First-principles data

Ge5Sb2Te5 (space group P3m1) by DFT (r2SCAN) → bulk modulus K 29 GPa
Ag2CdSiSeS3 (space group Cm) by DFT (r2SCAN) → bulk modulus K 59 GPa
ordered LiGa0.5Al0.5Ge (space group P-4m2) by DFT (r2SCAN) → bulk modulus K 60 GPa
Tl15Sr16AuBr32Cl16 (space group P1) by r2SCAN+rVV10 → bulk modulus K 23 GPa